At the r2SCAN with HSE06 band edges level, a zinc vacancy in AlInZnO4 (Cmcm, #63) shows a (−/2−) thermodynamic transition level above the valence band edge of 1.93 eV and a (−/2−) thermodynamic transition level below the conduction band edge of 1.40 eV. At the DD-RSH-CAM level, a zinc vacancy in AlZn2O2N (Cmc2_1, #36) (remark: further charges may be stable) shows a (4+/2+) thermodynamic transition level above the valence band edge of 0.66 eV, a (4+/2+) thermodynamic transition level below the conduction band edge of 3.75 eV, a (2+/0) thermodynamic transition level above the valence band edge of 1.01 eV, a (2+/0) thermodynamic transition level below the conduction band edge of 3.40 eV, a (0/−) thermodynamic transition level above the valence band edge of 1.57 eV and a (0/−) thermodynamic transition level below the conduction band edge of 2.83 eV. According to HSE, erbium on the palladium site in PdSe2O5 (C2/c, #15) (remark: further charges may be stable; 4f levels left out) has a (+/0) thermodynamic transition level above the valence band edge of 1.93 eV and a (+/0) thermodynamic transition level below the conduction band edge of 0.93 eV. At the PBE0 level, an oxygen self-interstitial paired with an oxygen self-interstitial in β-Ga2O3 (remark: O_i–O_i(-4) may not be converged) shows a (2−/4−) thermodynamic transition level above the valence band edge of 4.27 eV. At the r2SCAN+rVV10 with HSE06 band edges level, a hydrogen self-interstitial in CsSbH2Cl8 (P-1, #2) shows a (+/0) thermodynamic transition level above the valence band edge of 2.15 eV, a (+/0) thermodynamic transition level below the conduction band edge of 1.25 eV, a (0/−) thermodynamic transition level above the valence band edge of 2.70 eV and a (0/−) thermodynamic transition level below the conduction band edge of 0.70 eV. According to HSE, gallium on the silicon site paired with fluorine on the carbon site in 4H-SiC (P6_3mc, #186) has a (2+/0) thermodynamic transition level above the valence band edge of 1.60 eV and a (2+/0) thermodynamic transition level below the conduction band edge of 1.54 eV. At the HSE level, magnesium on the gallium site in Ga2SbP (I-42d, #122) shows a (0/−) thermodynamic transition level above the valence band edge of 0.03 eV and a (0/−) thermodynamic transition level below the conduction band edge of 1.57 eV. According to r2SCAN with HSE06 band edges, an indium vacancy in In2CaS4 (Cccm, #66) has a (3+/2+) thermodynamic transition level above the valence band edge of 0.29 eV, a (3+/2+) thermodynamic transition level below the conduction band edge of 2.82 eV, a (2+/+) thermodynamic transition level above the valence band edge of 0.86 eV, a (2+/+) thermodynamic transition level below the conduction band edge of 2.24 eV, a (+/−) thermodynamic transition level above the valence band edge of 1.50 eV and a (+/−) thermodynamic transition level below the conduction band edge of 1.61 eV. According to HSE, an oxygen vacancy in Ga2Na8O7 (P2_1/c, #14) (4e Wyckoff site, (x, y, z) = (0.04, 0.65, 0.61)) (remark: further charges may be stable) has a (2+/+) thermodynamic transition level above the valence band edge of 2.10 eV, a (2+/+) thermodynamic transition level below the conduction band edge of 1.88 eV, a (+/0) thermodynamic transition level above the valence band edge of 2.61 eV and a (+/0) thermodynamic transition level below the conduction band edge of 1.37 eV. At the r2SCAN+rVV10 with HSE06 band edges level, fluorine on the tellurium site in Ag2GeTe2S (Cmc2_1, #36) shows a (+/−) thermodynamic transition level above the valence band edge of 0.29 eV and a (+/−) thermodynamic transition level below the conduction band edge of 0.39 eV. At the r2SCAN with HSE06 band edges level, gallium on the tin site in Sn2PtRuTa2 (I-42d, #122) shows a (0/−) thermodynamic transition level above the valence band edge of 0.02 eV and a (0/−) thermodynamic transition level below the conduction band edge of 1.43 eV. At the r2SCAN+rVV10 with HSE06 band edges level, a sulfur self-interstitial in TiBa2S4 (Pnma, #62) shows a (2+/0) thermodynamic transition level above the valence band edge of 0.45 eV, a (2+/0) thermodynamic transition level below the conduction band edge of 2.51 eV, a (0/2−) thermodynamic transition level above the valence band edge of 2.54 eV and a (0/2−) thermodynamic transition level below the conduction band edge of 0.42 eV. According to HSE, fluorine on the tellurium site in K2Te3 (Pnma, #62) (Wyckoff 4c, x = 0.24, y = 0.25, z = 0.79) has a (+/0) thermodynamic transition level above the valence band edge of 0.46 eV, a (+/0) thermodynamic transition level below the conduction band edge of 0.81 eV, a (0/−) thermodynamic transition level above the valence band edge of 0.56 eV and a (0/−) thermodynamic transition level below the conduction band edge of 0.71 eV. At the HSE level, In on Ba's site in Ba2InTaO6 (Fm-3m) (remark: further charges may be stable) shows a (+/−) thermodynamic transition level above the valence band edge of 2.40 eV, a (+/−) thermodynamic transition level below the conduction band edge of 3.48 eV, a (−/3−) thermodynamic transition level above the valence band edge of 5.15 eV and a (−/3−) thermodynamic transition level below the conduction band edge of 0.73 eV. According to HSE, aluminum on the zinc site in chalcopyrite ZnGeAs2 (remark: further charges may be stable) has a (+/0) thermodynamic transition level above the valence band edge of 1.03 eV and a (+/0) thermodynamic transition level below the conduction band edge of 0.00 eV. At the DD-RSH-CAM level, O vacancy in Y3ScO6 (R-3) (site 18f at 0.03 0.21 0.4) (remark: further charges may be stable) shows a (−/2−) thermodynamic transition level above the valence band edge of 7.17 eV and a (−/2−) thermodynamic transition level below the conduction band edge of 0.38 eV. At the r2SCAN with HSE06 band edges level, chlorine on the oxygen site in barite (BaSO4) (Wyckoff 4c, x = 0.19, y = 0.25, z = 0.55) shows a (0/−) thermodynamic transition level above the valence band edge of 3.76 eV and a (0/−) thermodynamic transition level below the conduction band edge of 4.36 eV. According to r2SCAN+rVV10 with HSE06 band edges, V on W's site in 3R-WS2 (R3m) has a (0/−) thermodynamic transition level above the valence band edge of 0.09 eV and a (0/−) thermodynamic transition level below the conduction band edge of 1.51 eV. According to HSE, indium on the gallium site paired with fluorine on the nitrogen site in wurtzite GaN has a (2+/0) thermodynamic transition level above the valence band edge of 2.35 eV and a (2+/0) thermodynamic transition level below the conduction band edge of 0.85 eV. At the HSE level, boron on the nitrogen site in hexagonal BN shows a (0/−) thermodynamic transition level above the valence band edge of 3.37 eV, a (0/−) thermodynamic transition level below the conduction band edge of 2.18 eV, a (−/2−) thermodynamic transition level above the valence band edge of 4.65 eV and a (−/2−) thermodynamic transition level below the conduction band edge of 0.90 eV. At the DD-RSH-CAM level, an oxygen vacancy in PrLiO2 (P2_1/c, #14) (4e Wyckoff site, (x, y, z) = (0.07, 0.63, 0.8)) (remark: further charges may be stable; 4f levels left out) shows a (2+/+) thermodynamic transition level above the valence band edge of 3.86 eV, a (2+/+) thermodynamic transition level below the conduction band edge of 2.38 eV, a (+/0) thermodynamic transition level above the valence band edge of 4.54 eV, a (+/0) thermodynamic transition level below the conduction band edge of 1.69 eV, a (0/−) thermodynamic transition level above the valence band edge of 5.44 eV and a (0/−) thermodynamic transition level below the conduction band edge of 0.79 eV. According to HSE, Ga on Al's site next to a vacancy of O in α-Al2O3 (R-3c) has a (2+/0) thermodynamic transition level above the valence band edge of 3.23 eV, a (2+/0) thermodynamic transition level below the conduction band edge of 4.88 eV, a (0/−) thermodynamic transition level above the valence band edge of 7.17 eV, a (0/−) thermodynamic transition level below the conduction band edge of 0.94 eV, a (−/2−) thermodynamic transition level above the valence band edge of 7.32 eV and a (−/2−) thermodynamic transition level below the conduction band edge of 0.78 eV. At the HSE level, hydrogen at an interstitial site in ZrZnBi2O6 (R3, #146) shows a (+/−) thermodynamic transition level above the valence band edge of 3.16 eV and a (+/−) thermodynamic transition level below the conduction band edge of 1.10 eV. At the HSE level, fluorine on the selenium site in In2Ba4Te2Se5 (P4/mbm, #127) (on the 2a site, fractional coordinates 0, 0, 0) shows a (+/−) thermodynamic transition level above the valence band edge of 2.22 eV and a (+/−) thermodynamic transition level below the conduction band edge of 0.45 eV. At the HSE level, sulfur on the arsenic site in InCdAsS (R3m, #160) shows a (+/0) thermodynamic transition level above the valence band edge of 0.91 eV and a (+/0) thermodynamic transition level below the conduction band edge of 0.00 eV. According to HSE, carbon on the nitrogen site in baddeleyite-type NbON (P2_1/c, #14) (remark: further charges may be stable) has a (3+/−) thermodynamic transition level above the valence band edge of 1.38 eV and a (3+/−) thermodynamic transition level below the conduction band edge of 1.38 eV. At the r2SCAN+rVV10 with HSE06 band edges level, aluminum on the zinc site in ZnCdSe2 (P-4m2, #115) shows a (+/0) thermodynamic transition level above the valence band edge of 1.82 eV and a (+/0) thermodynamic transition level below the conduction band edge of 0.02 eV. According to r2SCAN with HSE06 band edges, F on O's site in Zn2SiO4-III (Pnma) (site 8d at 0.16 0.55 0.8) (remark: further charges may be stable) has a (+/−) thermodynamic transition level above the valence band edge of 4.50 eV and a (+/−) thermodynamic transition level below the conduction band edge of 0.21 eV. According to DD-RSH-CAM, O vacancy in ferroelectric LiNbO3 (R3c) (remark: further charges may be stable) has a (2+/+) thermodynamic transition level above the valence band edge of 4.77 eV, a (2+/+) thermodynamic transition level below the conduction band edge of 1.43 eV, a (+/0) thermodynamic transition level above the valence band edge of 5.30 eV and a (+/0) thermodynamic transition level below the conduction band edge of 0.90 eV. At the r2SCAN with HSE06 band edges level, vanadium on the holmium site in Ho2Si4CN6 (P2_1/c, #14) (4e Wyckoff site, (x, y, z) = (0.16, 0.09, 0.42)) (remark: 4f levels left out) shows a (2+/+) thermodynamic transition level above the valence band edge of 0.69 eV, a (2+/+) thermodynamic transition level below the conduction band edge of 3.74 eV, a (+/0) thermodynamic transition level above the valence band edge of 1.26 eV, a (+/0) thermodynamic transition level below the conduction band edge of 3.16 eV, a (0/−) thermodynamic transition level above the valence band edge of 2.36 eV and a (0/−) thermodynamic transition level below the conduction band edge of 2.06 eV. According to DD-RSH-CAM, a copper vacancy in BeCu2SiS4 (I-42m, #121) has a (0/−) thermodynamic transition level above the valence band edge of 0.15 eV and a (0/−) thermodynamic transition level below the conduction band edge of 3.14 eV. According to HSE, C on Si's site next to interstitial Fe in diamond cubic Si (Fd-3m) has a (+/0) thermodynamic transition level above the valence band edge of 0.83 eV and a (+/0) thermodynamic transition level below the conduction band edge of 0.32 eV.